crystal  symmetry  theory  result
NiAs-type VP(10$\bar{1}$0) slab  No. 194  DFT-r2SCAN  E$_{surf}$ 1.60 J/m²
Zn$_4$Ta$_2$O$_9$  No. 165  r²SCAN+rVV10  m*$_{DOS}$,e 0.56 m_e; hole density-of-states effective mass 2.57 m_e; closest approach in energy of the next band to the lowest conduction band in the vicinity of the CBM 0.26 eV; lightest principal electron mass 0.49 m_e; heaviest principal electron mass 0.82 m_e; splitting between the spin-up and spin-down conduction band minima 0.00 eV